First-principles data

compound & system & theory & remark & energy barrier from the adsorbed reactants to the transition state [eV] & transition-state energy minus the sum of the isolated reactant energies [eV] & reverse barrier [eV] \\
\hline
(101) surface of α-cristobalite SiO$_{2}$ with a single-silanol density of 4.9 nm⁻² & etch step (*O)3Si(CF3) + HF(g) → (*O)2SiF(CF3) + *OH (HF breaking the Si-O back bond), 1.63 nm² cell & HSE06-D3(BJ)//r²SCAN+rVV10 with a CCSD(T) cluster correction & r2SCAN+rVV10 missed its lab check on barriers & 1.65 & 1.18 & 1.43 \\